HfMnIr₂ (Fm-3m), Ru(Ir) defect, on 1 of 16 sublattice sites
functional: r²SCAN
DOS within ~0.4 eV of E_F: 0.189 states/eV per atom
spin polarization around the Fermi energy: 56.23 %
total spin moment m_s of the cell: 39.39 μB
largest local spin magnetic moment μ_spin: 4.149 μB

(10-10) Sc₃NiAl₃Si₂ surface (P-62m), 17.0 Å thick film
functional: vdW-DF2
DOS within ~0.2 eV of E_F: 0.443 states/eV per atom

AuInSn (C2/m)
functional: HSEsol
calculated band gap E_g: 0.0 eV

InGa5P2As4 (Cm), neutral Ga-on-As antisite (site 2 of 4), 36-atom cell
functional: HSE
remark: doubtful
total spin moment m_s of the cell: 0.000 μB

Li₄Ba₃Bi₄ (C2/m), neutral Liᵢ defect, 33-atom supercell, referenced to the pure elements
functional: GGA-PBEsol
E_form: 0.0 eV

La₂Pd₅Ge₂ (P4/mmm), neutral Va(Pd) defect (14-fold site), cell size N_atoms = 36
functional: GGA-PBEsol
DOS within ~0.4 eV of E_F: 0.511 states/eV per atom

Ti₂TaP (Cmcm)
functional: PBEsol+DMFT
largest persistent d-electron local moment in the paramagnet: 0.121 μB
largest instantaneous d-electron local moment: 1.625 μB
quasi-particle mass in units of the bare band mass: 1.131

SrCaCuN (Cmcm)
functional: CAM-B3LYP
cell volume per atom: 22 Å^3/atom